DFT results

formula, symmetry, case, method, remark, defect formation enthalpy ΔHf [eV]
Pb7MgSe8, P-1, "neutral Pb_Se (site 3 of 4), pure-element reservoirs, 32-atom supercell", r2SCAN+rVV10, doubtful: it includes the strain energy of another functional's geometry, 3.3
Al3InSc3N7, Cm, "neutral O_i, pure-element reservoirs, 42-atom supercell", r2SCAN+D3(BJ), -, 0.1
Zn3S2Te, Imm2, "neutral S-on-Te antisite, 30-atom cell, from the pure elements", PET-OMat-S (machine-learned potential), -, -0.7
MoW4Nb, P3m1, "neutral V_W (next to 8 W), pure-element reservoirs, 36-atom supercell", r2SCAN, -, 4.5
Hf5ZrC4N2, P3m1, "neutral C vacancy (site 3 of 4), 48-atom cell, from the pure elements", HSE06, doubtful: it includes the strain energy of another functional's geometry, 1.8
Ag2PO4, I4/mmm, "neutral O vacancy, 28-atom cell, from the pure elements", PBEsol, -, 2.3
CuBa2O2F, R-3m, "neutral V_Ba, pure-element reservoirs, 42-atom supercell", r2SCAN+D3(BJ)-ATM, -, 6.7
HfSr4O6, R-3c, "neutral V_Sr (8-fold site), pure-element reservoirs, 44-atom supercell", PBEsol, -, 8.2
AgKFr2F6, Fm-3m, "neutral O_i, pure-element reservoirs, 30-atom supercell", HSE06, doubtful: it includes the strain energy of another functional's geometry, 1.5
Zn2NbTi, P4/mmm, "neutral H_i, pure-element reservoirs, 32-atom supercell", r2SCAN, -, -0.3
Au3Pd12Sb, P4/mmm, "neutral V_Pd (site 4 of 5), pure-element reservoirs, 32-atom supercell", PBEsol, -, 1.3
Zn2Cd3SSe4, Cm, "neutral Zn_Cd (next to 4 Se), pure-element reservoirs, 30-atom supercell", r2SCAN, -, -0.2
Ba5Ca, P4/mmm, "neutral Ca interstitial, 24-atom cell, Ca-rich", PBEsol, -, 1.5
NbTiGe, P-62m, "neutral V_Ge (9-fold site), pure-element reservoirs, 27-atom supercell", PBEsol, -, 3.3
Ni2ScP2, I4/mmm, "neutral V_Ni, pure-element reservoirs, 25-atom supercell", LDA, doubtful: it includes the strain energy of another functional's geometry, 1.0
PdIrCa6Sr2, Fm-3m, "neutral N_i, pure-element reservoirs, 40-atom supercell", HSE06, doubtful: it includes the strain energy of another functional's geometry, -1.3
NbTaC2, P-1, "neutral H_i, pure-element reservoirs, 32-atom supercell", PET-MAD-S 1.6 (machine-learned potential), -, 1.7
BaAg2CuF8, I-4, "neutral Cu interstitial, 24-atom cell, from the pure elements", PBEsol, "doubtful: the cell, or its vacuum, may be too small for this result", -1.0
PdBaSb2, P2_1/m, "neutral B_i, pure-element reservoirs, 32-atom supercell", r2SCAN, -, 3.1
HCrO2, Cc, "neutral Cr vacancy, 32-atom cell, from the pure elements", r2SCAN, doubtful, 6.4
Pd2LaO4, I4_1/a, "neutral V_Pd, pure-element reservoirs, 28-atom supercell", HSE06, doubtful: it includes the strain energy of another functional's geometry, 5.3
Mg3RhAg2, P-3m1, "neutral Rh vacancy, 48-atom cell, from the pure elements", TM, doubtful: it includes the strain energy of another functional's geometry, 1.2
SnLiRbF6, P312, "neutral V_F, pure-element reservoirs, 27-atom supercell", PBEsol, -, 4.6
MgC2O4 (anhydrous magnesium oxalate), P2_1/c, "neutral V_O (2-fold site), pure-element reservoirs, 28-atom supercell", AM05, doubtful: it includes the strain energy of another functional's geometry, 4.8
GaAg2ScS4, I-4, "neutral V_Sc, pure-element reservoirs, 32-atom supercell", PBEsol, -, 6.8
Zn8STe7, R3m, "neutral V_Te (site 6 of 7), pure-element reservoirs, 48-atom supercell", LDA, doubtful: it includes the strain energy of another functional's geometry, 3.5
RuMoWV, F-43m, "neutral Va_W, pure-element reservoirs, 32-atom supercell", PBEsol, -, 1.6
Y3PS2, P-3m1, "neutral S_P, pure-element reservoirs, 24-atom supercell", r2SCAN, -, -0.7
Zn3GeSb4, I-42m, "neutral V_Zn (site 1 of 2), pure-element reservoirs, 32-atom supercell", SCAN+rVV10, doubtful: it includes the strain energy of another functional's geometry, 1.6
Ga2O3 (gallia), R3m, "neutral V_O (site 3 of 3), gallium-rich, 35 atoms/cell", HSE06, doubtful: it includes the strain energy of another functional's geometry, 2.1
Pd2PtBa, C2/m, "neutral N_i, pure-element reservoirs, 36-atom supercell", PBEsol, -, 1.2
Mo3S3Se2Te, P1, "neutral V_Mo (next to 2 S, 2 Se and 2 Te), pure-element reservoirs, 36-atom supercell", r2SCAN+rVV10, doubtful: it includes the strain energy of another functional's geometry, 5.3